We ran r²SCAN on CoFeZr in Imma, No. 74 and found that its lowest energy change on exchanging the positions of two dissimilar atoms is 0.14 eV. When Mo2GdLiO8 in P2/c, No. 13 is calculated with r²SCAN, the lowest energy change on exchanging the positions of two dissimilar atoms is 1.03 eV. We ran r²SCAN on Ba3ZnNb2O9 in P-3m1 and found that its lowest energy change on exchanging the positions of two dissimilar atoms is 1.20 eV. When AlTh2 in I4/mcm, No. 140 is calculated with r²SCAN, the lowest energy change on exchanging the positions of two dissimilar atoms is 1.83 eV. When MnNi2Te3 in P63/mmc, No. 194 (elements: metals) is calculated with r²SCAN, the lowest energy change on exchanging the positions of two dissimilar atoms is 0.47 eV. When Pa2VS6 in P21/c is calculated with r2SCAN+rVV10, the lowest energy change on exchanging the positions of two dissimilar atoms is 2.99 eV. When CuY2Te in Cmcm, No. 63 is calculated with r2SCAN+rVV10, the lowest energy change on exchanging the positions of two dissimilar atoms is 1.26 eV. We ran r²SCAN on IrMnY in Imma, No. 74 and found that its lowest energy change on exchanging the positions of two dissimilar atoms is 0.62 eV. We ran PBEsol on β-NaFeO2-type ZnGeN2 (elements: metals) and found that its lowest energy change on exchanging the positions of two dissimilar atoms is 1.82 eV. When CuOsTi in P63/mmc, No. 194 is calculated with r²SCAN, the lowest energy change on exchanging the positions of two dissimilar atoms is 1.24 eV. We ran r²SCAN on B20 RhGe and found that its lowest energy change on exchanging the positions of two dissimilar atoms is 2.73 eV. We ran r²SCAN on Co3FeTb2 in R-3m, No. 166 and found that its lowest energy change on exchanging the positions of two dissimilar atoms is 0.11 eV. When isoferroplatinum (Pt3Fe) is calculated with r²SCAN, the lowest energy change on exchanging the positions of two dissimilar atoms is 1.01 eV. We ran r²SCAN on Ni2CaSi2 in I4/mmm, No. 139 (elements: metals) and found that its lowest energy change on exchanging the positions of two dissimilar atoms is 1.76 eV. When Hf3Cu2Tl2Se8 in C2/m, No. 12 is calculated with r²SCAN (remark: another defect is cheaper), the lowest energy change on exchanging the positions of two dissimilar atoms is 2.05 eV. We ran HSE06 on stannite-type GaZn2CuSe4 and found that its lowest energy change on exchanging the positions of two dissimilar atoms is 0.27 eV.